SiTeS (#24); r2SCANh (remark: doubtful: it includes the strain energy of another functional's geometry); energy of mixing from SiS2 and SiTe2 in the I-42d structure 39.98 meV/atom